DFT results

With HISS, we obtain for CrFeIr<sub>2</sub> (Pmmm, #47) (ε<sub>biax</sub> = +3% in the (001) plane) (remark: doubtful: the run may have ended in a false, metastable or unconverged electronic or spin state) a net spin moment of 1.11 μB per atom.
With HSE12s, we obtain for Mn5Al6 (Immm) (remark: doubtful: it relaxed to a cell whose proportions differ from the given one's by over 8%) a net spin moment of 1.75 μB per atom.
Calculations on PtCo<sub>2</sub>Ni<sub>2</sub>Al<sub>5</sub> (R3m, #160) with HSEsol (remark: doubtful) yield a net spin moment of 0.35 μB per atom.
With OFR2, we obtain for NbCo4Ag5 (P4/mmm) a net spin moment of 0.71 μB per atom.